Crystal & Symmetry & Theory & Mean atomic volume [A^3/atom] \\
\hline
Ni$_4$AlSi$_3$ & R3 & r²SCAN & 11.2 \\
tetragonal BaNi$_2$As$_2$ & I4/mmm & r2SCAN+rVV10 & 19.8 \\
YNbN$_2$ & P6$_3$/mmc & r²SCAN & 12.2 \\
InGa7N8 & Cm & r²SCAN & 11.9 \\
Ta2NbWS8 & Imm2 & rev-vdW-DF2 & 18.8 \\
PbSb$_2$Te$_4$ & R-3m & vdW-DF-cx & 32.4 \\
ordered PbTe$_{0.5}$Se$_{0.5}$ & R-3m & r2SCAN+rVV10 & 31.4 \\
Hf2Mn3Ir & P63/mmc & r²SCAN & 15.9 \\
Zn$_4$OTe$_3$ & P-43m & r²SCAN & 23.4 \\
Sr3Be2O5 & P21/c & r²SCAN & 13.9 \\
chalcopyrite ZnSiAs2 & I-42d & r2SCAN+rVV10 & 21.2 \\
SrAgGe & P-6m2 & r²SCAN & 24.9 \\